- Si0.5Ge0.5(100)-(2×1), with one H on each dimer atom versus amorphous SiO2 with 4.1 OH per nm², initial uptake of PCl3 with no inhibitor, precursor at 10 Pa: transition-state theory on rev-vdW-DF2//r2SCAN+rVV10 (no better than guessing on published processes) (remark: this method missed its lab check on sticking probabilities; first steps on ideal surfaces, not a film's selectivity; one patch of a glass that a learned potential made; the limits are for a further step that takes 1 s or no time; the slab has a lower form; this approach missed its lab check on selectivity; uptake on H-terminated SiGe may be too low) lower limit of [log10 R_uptake(H-terminated SiGe) − log10 R_uptake(SiO₂)] at 400 °C -2.3, lower limit of [log10 R_uptake(H-terminated SiGe) − log10 R_uptake(SiO₂)] at 500 °C -2.9, lower limit of [log10 R_uptake(H-terminated SiGe) − log10 R_uptake(SiO₂)] at 600 °C -4.1, high end of the range of log10 uptake rate ratios for H-capped SiGe over SiO₂ at 400 °C -0.3, high end of the range of log10 uptake rate ratios for H-capped SiGe over SiO₂ at 500 °C -0.3, high end of the range of log10 uptake rate ratios for H-capped SiGe over SiO₂ at 600 °C -0.3